First-principles data

Compound & Symmetry & Functional & Highest phonon energy [meV] \\
\hline
Ag₄Sc & I4/m & DFT (r2SCAN) & 26 \\
Ru₂LaP₂ & I4/mmm & DFT (r2SCAN) & 50 \\
SnHgCa & P6₃mc & DFT (r2SCAN) & 24 \\
ScCu2Al & Fm-3m & DFT (r2SCAN) & 38 \\